Simulation summary

AlSiCN (space group P3m1), +1.2% biaxial strain in the (0001) plane by r²SCAN => ε(0) 10
Cs4BaSr3Bi4 (space group I-42m), +1.6% biaxial strain in the (001) plane, other dimensions held by HSE06 => calculated band gap E_g 1.1 eV